DFT results

r²SCAN predicts that TiGeP2O (Cc) has a mean electron mass of 0.85 electron masses.
WC predicts that ordered CdGe₀.₅Si₀.₅Sb₂ (I4̄, no. 82) has an energy of formation of 0.11 eV per atom.
PET-OMat-S (machine-learned potential) predicts that ordered MgZn₀.₇₅Cd₀.₂₅In (P4̄3m, no. 215) has a volume of 23.3 Å³ per atom.
r2SCAN+D3(BJ) gives GaAuSSe (R3m, no. 160) a density of states within about 0.2 eV of the Fermi level of 0.433 states/eV per atom.
LDA predicts that VHf₃C₄ (I4/mmm, no. 139) (remark: doubtful: it includes the strain energy of another functional's geometry) has an energy of formation of -0.83 eV per atom.
HSE06 predicts that VZr₃O (Pm3̄m, no. 221) has a lowest optical phonon at the zone centre (negative if imaginary) of 161.9 cm⁻¹.
r²SCAN gives Ba₂CN₂Cl₂ (C2/m, no. 12) a static permittivity of 7.4.
AK13 gives CaCu₂SiS₄ (I4̄2m, no. 121) a hole mass (harmonic mean over directions) of 1.200 m_e.
rSCAN gives ordered Pb₂TeBr₀.₅Cl₁.₅ (Cm, no. 8) a mean electron mass of 0.25 electron masses.
HSE06 predicts that Cu₃Ir (Pmmm, no. 47) has a transverse speed of sound in a polycrystal of 1.962 km/s and an elastic Debye temperature of 282.5 K.
GGA-PBEsol predicts that Zr2TiAuN (P4/mmm) has a density of states within about 0.2 eV of the Fermi level of 0.699 states/eV per atom, a spin polarisation near the Fermi level of 8.67 %, a shear modulus (Hill average) of 86.85 GPa, a Young's modulus (Hill average) of 224.4 GPa, an elastic constant C11 of 337.9 GPa and an elastic constant C12 of 94.85 GPa.
GGA-PBEsol gives Hf₂S (P6₃/mmc, no. 194) (biaxial ε∥ = +2.4%, (101̄0) plane) an energy relative to the unstrained cell of 16.95 meV/atom and a mean in-plane stress, positive in tension of 5.901 GPa.
GGA-PBEsol predicts that PbTlYI₆ (P312, no. 149) (remark: doubtful) has a mean electron mass of 1.50 electron masses.
OFR2 gives Al₆NiCo₃Ti₂ (I4mm, no. 107) a density of states within about 0.4 eV of the Fermi level of 0.612 states/eV per atom.
r²SCAN predicts that Nb₃HfSi₂C₆ (P3m1, no. 156) has a density of 6.137 g/cm³, a mean distance to the nearest neighbour of 1.991 Å, a lattice constant a of 3.307 Å, a lattice constant c of 16.73 Å and a mean distance from the Nb site to its 4 nearest neighbours of 2.077 Å.
PBEsol+D3(BJ) gives Ba2CaSeO6 (Fm-3m) a volume of 13.4 Å³ per atom.